DFT results

Compound & Symmetry & Functional & D(E$_F$) [per eV per atom] \\
\hline
Zr$_3$CoNiCuAl$_3$ & P$\bar{6}$, #174 & DFT (r2SCAN) & 0.26 \\